A neutral Cu vacancy in FrCuCl3 (space group C2/c) (30-atom cell, from the pure elements) was studied in DFT (r2SCAN), where its defect formation enthalpy ΔH_f equals 3.00 eV.

Within DFT (r2SCAN), a (100)-oriented surface of theta-alumina (22.9 Å film) is found to have an average nearest-neighbor distance of 1.783 Å, a height difference between the highest and lowest nuclei in the film of 21.04 Å and a minimum interatomic distance of 1.744 Å.

C incorporated on the Zn sublattice (C_{Zn}) in stannite-type Cu₂ZnGeTe₄ (1 in 4) was studied in DFT (r2SCAN), where its unit cell dimension a equals 6.054 Å, its unit-cell edge length c equals 11.59 Å, its average distance from the impurity site to the 4 nearest atoms equals 2.272 Å and its per-atom volume change ΔV/V_0 equals -2.456 %.

Within RS-DDH, As incorporated on the O sublattice (As_{O}) (next to 5 Li and 1 Nb) in cation-ordered rock salt lithium orthoniobate (1 in 16) is found to have a calculated energy gap between occupied and unoccupied states of 2.461 eV, a total spin moment m_s of the cell of 1 μB and a largest atomic spin magnetic moment of 0.375 μB.

Within PET-MAD-S 1.6 (machine-learned potential), CaPb₂ (space group Pnma, orthorhombic) is found to have an E_form of -0.43 eV per atom.

Within DFT (r2SCAN), a (110)-oriented surface of PtAgCu₂ (space group P4/mmm, tetragonal) (5.9 Å film) (remark: doubtful) is found to have a N(E) within ~0.2 eV of E_F of 0.366 states/eV per atom.

Within hybrid DFT (HSE06), the (10-10) surface of PdZn5 (space group P-62m) (12.2 Å film) is found to have a workfunction of 3.92 eV.

The (110) surface of Fr2Te3 (space group Cmc21) (20.8 Å film) was studied in DFT (r2SCAN), where its surface energy γ equals 0.14 J m-2.

Y₃Al₄Ge₂ (space group P31m, trigonal) was studied in vdW-DF-C09, where its N(E) within ~0.4 eV of E_F equals 0.421 states/eV per atom.

A (101̄0)-oriented surface of NiAs-type aluminum phosphide (space group P6₃/mmc, hexagonal) (9.3 Å film) was studied in HSE12 (remark: doubtful), where its workfunction equals 6.11 eV.

Fe incorporated on the Ru sublattice (Fe_{Ru}) in Ru₂CoNi₂Al₅ (space group P4/mmm, tetragonal) (1 in 8) was studied in DFT (r2SCAN) (remark: doubtful), where its ΔE_sub equals 1.11 eV.

Within ωB97X, a neutral vacancy on the Se sublattice (V_{Se}) in CdZn₅S₃Se₃ (space group R3, rhombohedral) (24-atom cell) is found to have a calculated widest DOS gap near the Fermi level E_F of 6.692 eV and a calculated energy gap between occupied and unoccupied states of 6.692 eV.

Within AM05, Pt₁₆BiSb (space group C2/m, monoclinic) (remark: doubtful: it includes the strain energy of another functional's geometry) is found to have an E_form of -0.04 eV per atom.

Within MACE-MPA-0 (machine-learned potential), Al incorporated on the Ge sublattice (Al_{Ge}) in Ca₃PdGa₃Ge₂ (space group P31m, trigonal) (1 in 6) is found to have a ΔE_sub of 0.93 eV.

Within PET-MAD-S 1.6 (machine-learned potential), a (112̄0)-oriented surface of AlNbCN (space group P3m1, trigonal) (8.1 Å film) is found to have a surface energy γ of 1.85 J m-2.

Within DFT (r2SCAN), Pd₂Zn₃Al₂ (space group C2/m, monoclinic) is found to have a N(E) within ~0.2 eV of E_F of 0.180 states/eV per atom.